First-principles data

## rhombohedral ClSb$_2$Se (R$\bar{3}$m)
r2SCAN+rVV10 results
E$_{form}$: -0.4 eV per atom

## tetragonal F$_5$SrTl (P4/mmm)
DFT (r2SCAN) results
net magnetic moment μ: 0.0 μ_B/atom